Calculations on Ge2SbTa (#156) with optB88-vdW yield a density of states within about 0.4 eV of the Fermi level of 0.515 states/eV per atom.